r²SCAN gives an O vacancy binding two H atoms in a-InGaZnO4 (mean of the values at the individual sites) (remark: a learned potential made the glass; not checked against measurements; the RPA puts such levels lower in energy; some of its traps are shallow in r2SCAN, and may ionise in a larger cell) a transition level ε(0/2+) measured down from the CBM of -0.75 eV and an E_CBM − ε(+2/0), with any energy-lowering hop made in each charge state of -0.67 eV.